vanadium dioxide(B) by r²SCAN => formation energy -2.64 eV per atom; vs experimental value: V2O4 (α, P21/c): formation enthalpy = -341.1 kcal/mol (298 K)
InNi4Tl3O14 in R-3m by r2SCAN+U => formation energy -0.91 eV per atom
Dy5AsSe5 in C2/m by r2SCAN+rVV10 => formation energy -2.12 eV per atom
CoSbTe in P2/m by r²SCAN => formation energy -0.14 eV per atom
CsMoBr4 in R3m by r²SCAN => formation energy -1.25 eV per atom
Ag4Pd5Sm in P4/mmm by r²SCAN => formation energy -0.38 eV per atom
Y2PrSr2As4Br in R-3m by r2SCAN+rVV10 => formation energy -1.80 eV per atom
NF3·HF in Cm, no spin by r2SCAN+rVV10 => formation energy -0.89 eV per atom
L12 Ni3Co by r²SCAN => formation energy 0.02 eV per atom
Mg4Ni4GeSb3 in P-43m by r2SCAN+rVV10 => formation energy -0.36 eV per atom
Bi2Te2Se in R-3m by HSE06+D3 => formation energy -0.33 eV per atom; vs experimental value: formation enthalpy = -112 kJ/mol
Li3MgPt2H12 in P-4m2 by r²SCAN => formation energy -0.35 eV per atom
CuScSe2 in P-3m1 by r2SCAN+rVV10 => formation energy -1.21 eV per atom
Zn2HgCs2SiTe6 in C2/c by r2SCAN+rVV10 => formation energy -0.63 eV per atom
Al6PtPd2 in P-3m1 by r²SCAN => formation energy -0.74 eV per atom
LiMo2N3 in R-3m by GGA-PBEsol => formation energy -0.74 eV per atom
Sr3Hf2S7 in Pnma, no spin by r2SCAN+rVV10 => formation energy -2.14 eV per atom
BiSnCs in P-4m2 by r²SCAN => formation energy -0.37 eV per atom
PtAl2V2Te7 in P3m1 by r2SCAN+D4 => formation energy -0.53 eV per atom
Ta2Nb2C3S2 in P-3m1 by r2SCAN+D4 => formation energy -0.90 eV per atom
Al4GaN5 in Imm2 by r²SCAN => formation energy -1.41 eV per atom
Zn7O6S in P6_3 by r²SCAN => formation energy -1.51 eV per atom
CaLa3In2 in P4/mmm by GGA-PBEsol => formation energy -0.33 eV per atom
PbCu2SiS4 in P3121 by HSE => formation energy -0.59 eV per atom